At the hybrid DFT (HSE06) level, the (101) surface of TbTi2Ga4 (I4/mmm) (4.2 Å film) shows a calculated band gap of 0.00 eV. According to DFT-LDA, C1 Cl1 O2 Pb1 (C2/m) has a calculated band gap of 2.96 eV. At the hybrid DFT (HSE06) level, the (110) surface of Nb1 Sb1 Ti2 (P4/mmm) (7.3 Å thick layer) shows a calculated band gap of 0.00 eV. At the DFT (r2SCAN) level, the (100) surface of Ti3In (Pmmn) (11.8 Å film) shows a calculated band gap of 0.00 eV. According to HISS+SOC, the (001) surface of S1 Sn1 (P4/nmm) (11.5 Å thick layer) has a calculated band gap of 1.56 eV. As measured, bulk S1 Sn1 (Pnma) has a band gap of 1.09 eV. At the DFT (PBEsol) level, the (110) surface of Cr1 Mo2 W1 (P4mm) (8.7 Å thick layer) shows a calculated band gap of 0.00 eV. According to r²SCAN+rVV10, a sheet of ZrSn2PtSe8 (C2) (2 layers) has a calculated band gap of 1.12 eV. At the hybrid DFT (HSE06) level, the (100) surface of Cu1 O3 Y1 (Pnma) (12.4 Å thick layer) shows a calculated band gap of 1.69 eV.